Task: estimate the r2SCAN meta-GGA result for Pd8Al2Sb (palladium aluminum antimonide) in C2/m.
Answer: R(450 nm) 50 %, R(550 nm) 56 %, R(633 nm) 59 % and R(650 nm) 59 %

Task: estimate the r2SCAN meta-GGA result for LaMg6Ag2 in P4/mmm.
Answer: R(450 nm) 80 %, R(550 nm) 76 %, R(633 nm) 73 % and R(650 nm) 74 %

Task: estimate the r2SCAN meta-GGA result for the Sr-Rh-Ga compound Sr2Rh3Ga in R-3m.
Answer: R(450 nm) 51 %, R(550 nm) 60 %, R(633 nm) 58 % and R(650 nm) 58 %

Q: What does r2SCAN+U give for Co2O(PO4) in I4_1/amd?
A: The R(450 nm) is 7 %, the R(550 nm) is 6 %, the R(633 nm) is 11 % and the R(650 nm) is 11 %.

Q: What does r2SCAN meta-GGA give for ScRuB4 in Cmmm?
A: The R(450 nm) is 48 %, the R(550 nm) is 46 %, the R(633 nm) is 47 % and the R(650 nm) is 47 %.

Task: estimate the r2SCAN+rVV10 result for the Rh-Bi compound RhBi4 in P4/nbm.
Answer: R(450 nm) 60 %, R(550 nm) 58 %, R(633 nm) 58 % and R(650 nm) 57 %

Task: estimate the r2SCAN meta-GGA result for FeB-type hafnium monosilicide.
Answer: R(450 nm) 43 %, R(550 nm) 49 %, R(633 nm) 53 % and R(650 nm) 54 %

Task: estimate the r2SCAN meta-GGA result for the Sr-Ag-Al compound SrAgAl3 in I4mm.
Answer: R(450 nm) 55 %, R(550 nm) 58 %, R(633 nm) 59 % and R(650 nm) 58 %

Task: estimate the r2SCAN meta-GGA result for Zr3SiC2 in P6_3/mmc.
Answer: R(450 nm) 46 %, R(550 nm) 53 %, R(633 nm) 52 % and R(650 nm) 53 %

Task: estimate the r2SCAN meta-GGA result for the Y-Ni-Cu compound YNi2Cu in R-3m.
Answer: R(450 nm) 58 %, R(550 nm) 59 %, R(633 nm) 61 % and R(650 nm) 61 %

Task: estimate the r2SCAN meta-GGA result for the Y-Rh-Al compound YRh4Al8 in I4/mmm.
Answer: R(450 nm) 40 %, R(550 nm) 52 %, R(633 nm) 62 % and R(650 nm) 63 %

Task: estimate the r2SCAN meta-GGA result for Ba2AuIn2 in Amm2.
Answer: R(450 nm) 44 %, R(550 nm) 47 %, R(633 nm) 49 % and R(650 nm) 50 %